Calculated properties

## BaSrAg2P2 (P-3m1), -1.2% biaxial strain in the (0001) plane
N12 results
elastic strain energy: 3.303 meV per atom
mean in-plane stress (negative in compression): -2.026 GPa

## Ga<sub>4</sub>Al<sub>4</sub>TeSe<sub>7</sub> (P3m1)
rVV10 results
harmonic mean of the directional hole effective masses: 0.282 m_0

## K<sub>2</sub>CdSiSe<sub>4</sub> (I-4)
r²SCAN results
remark: doubtful
harmonic mean of the directional hole effective masses: 1.826 m_0

## YRhIn2 (Cmcm)
HSE06 results
minimum optical phonon frequency ω<sub>min</sub> at the Γ point (imaginary modes negative): 82.55 1/cm

## Mo2InGaO8 (Imm2)
HSE12 results
net magnetization: 0.17 μ_B/atom

## ZrAgIn<sub>2</sub> (P4/mmm)
vdW-DF-cx results
remark: doubtful: it includes the strain energy of another functional's geometry
formation enthalpy: -0.29 eV per atom

## SnZrS<sub>2</sub>Te<sub>2</sub> (Cm)
optB88-vdW results
density of states within about 0.2 eV of the Fermi energy: 0.230 states/eV per atom

## Sr3NF3 (P21/m)
HISS+SOC results
calculated direct band gap: 3.267 eV

## C38-type manganese aluminum germanide, +2% biaxial strain in the (110) plane
r2SCAN+rVV10 results
density of states within about 0.2 eV of the Fermi energy: 0.353 states/eV per atom
spin polarization near the Fermi level: 45.05 %
largest local magnetic moment (spin contribution): 2.713 μ_B
elastic strain energy: 10.45 meV per atom
mean in-plane stress (negative in compression): 5.174 GPa
measured: unstrained MnAlGe (Cu2Sb type, P4/nmm): ordered moment 1.7 μB (for Mn, M(I) site)

## OsIn<sub>3</sub> (P4<sub>2</sub>/mnm)
HSE06 results
electron effective mass m*: 0.51 m_0

## Na<sub>2</sub>PbS<sub>2</sub> (P-3m1)
DD-r2SCANH results
calculated band gap E<sub>g</sub>: 2.79 eV

## ordered Ga<sub>0.8</sub>Al<sub>0.2</sub>Sb (Imm2), +4.5% shear strain between [001] and [010]
SCAN results
remark: doubtful: the gap is so narrow that the bands may be crossed or inverted
calculated direct band gap: 0.151 eV
measured: Ga0.8Al0.2Sb (alloy, F-43m): band gap 0.94 eV (300 K, cast ingot, p-type 8.6e17 to 2.8e18 cm-3, optical)